ωB97M-V//r2SCAN+rVV10 gives RuO4 adsorbed on the α-cristobalite SiO2 (101) surface (4.9 single silanols nm⁻²) (undissociated, 0.61 molecules/nm²) (remark: the same calculation in r2SCAN+rVV10 missed its lab check) an adsorption energy (negative if bound) of -0.42 eV.

r2SCAN+rVV10 gives GeH4 adsorbed on bare Cu(111) (coverage 1.14 per nm², intact) (remark: at best metastable, as a reacted form is lower in r2SCAN+rVV10) a shortest adsorbate–surface H–Cu distance of 1.78 Å and a largest change in Ge–H bond distance upon adsorption of 0.064 Å.

HSE predicts that the Zn_Ga-Zn_Ga associate in IGZO in P2/m (cation-ordered cell, minimum-energy defect configuration for every charge state) (remark: not checked against measurements) has a defect relaxation volume for q = 0 of 7.9 Å^3.

r2SCAN + SOC + Boltzmann transport gives full-Heusler Ga2RhLi (remark: the same calculation in r2SCAN missed its lab check) a λ_mfp at 295 K, from ρλ/ρe-ph of 4.87 nm and a current-weighted electron mean free path at 295 K of 5.15 nm.

harmonic transition-state theory on RPBE//rev-vdW-DF2 gives the reaction Sc(C2H5)Cp2* → ScCp2* + C2H5* on Al/Sc-terminated Al3Sc(111) (remark: the saddle has no imaginary mode on a rigid slab) a log10 of the forward rate coefficient in s⁻¹ at 200 °C of 12.6, a log10 of the forward rate coefficient in s⁻¹ at 300 °C of 12.6, a log10 of the forward rate coefficient in s⁻¹ at 400 °C of 12.6 and a 300 °C reverse rate constant per site at unit coverages, log10(k/s⁻¹) of 8.2.

r²SCAN predicts that Pca21-phase HfO2 in which Zr fills adjacent cation planes normal to b in turn, on 50% of the cation sites (Hf16Zr16O64 supercell, cell shape and volume relaxed to zero stress) has a lattice constant a of 5.266 Å, a lattice constant b of 5.051 Å and a lattice parameter c of 5.078 Å.

r2SCAN on HSE06 geometries gives N_Al in wurtzite aluminum nitride in P63mc (charge -2, spin 1, about Cs symmetry, nucleus: Al with 4 N at 1.86 to 1.92 Å, 2.89 Å from the atom with the most spin) (remark: the isotropic part lacks core polarization) an a_iso(²⁷Al) of 35.1 MHz and an axial part b of the aluminum-27 hyperfine interaction (A∥ = A_iso + 2b) of 3.50 MHz.

ωB97M-V//ωB97X-D3(BJ) predicts that gaseous V(NEtMe)3 (name: tris(ethylmethylamido)vanadium) (remark: spin-contaminated) has an E(cation//rearranged cation) − E(cation//neutral) of -0.78 eV.